DFT (PBE) gives the (11-20) facet of hexagonal gallium arsenide (GaAs) in P6_3/mmc, no. 194 (5.6 Å slab) a work function of 5.07 eV. When GaAs (zincblende, F-43m) is measured, the work function is 4.7 eV (300 K).

vdW-DF-cx gives the (110) facet of B2 TiRu in Pm-3m, no. 221 (8.6 Å slab) a work function of 4.70 eV.

DFT (PBE) gives the (11-20) surface of TaNbC2 in P-6m2 (4.5 Å film) a work function of 3.96 eV.

DFT-LDA gives the (100) facet of tetragonal intermetallic PtCoAl in I4mm, no. 107 (5.5 Å slab) a work function of 4.83 eV.

DFT (PBEsol) gives a free-standing 2D crystal of orthorhombic WCTe in Cmc2_1, no. 36 (3-layer-thick film) a work function of 4.21 eV.

DFT (PBEsol) predicts that the (010) facet of FeB-type YNi (4.1 Å slab) (remark: doubtful) has a work function of 3.22 eV.

DFT (PBE) gives the (010) facet of monoclinic intermetallic Ru2PtNi in Cm, no. 8 (6.6 Å slab) a work function of 4.45 eV.

DFT (PBEsol) gives the (001) facet of C54 TiGe2 (8.7 Å slab) a work function of 4.10 eV.